Calculated properties

- bare molybdenum(110), reaction Hf(NMe2)4 → C8H23HfN4* + H* (by C-H scission; Hf(NMe2)4 = tetrakis(dimethylamido)hafnium) at a full inhibitor layer of pyridine (bound by pyridine → C5H4N* + ½ H2; 4.6 per nm²), cell footprint 1.54 nm²: rev-vdW-DF2//r2SCAN+rVV10 (remark: not checked against measurements; a product has no bond to the surface, and might desorb) reaction energy (from the separated reactants to the adsorbed products) 0.38 eV